| Crystal | Case | Functional | Remark | Activation energy of the vacancy hop relative to that of Pd itself (difference in barriers minus vacancy binding) [eV] |
|---|---|---|---|---|
| Ta on Pd's site in amorphous Pd80Si20 | mean over sites | DFT (r2SCAN) | this method missed its lab check; a learned potential made the glass; some hops differ from the host atom's; sites were chosen for an easy hop of the host's atom | 0.34 |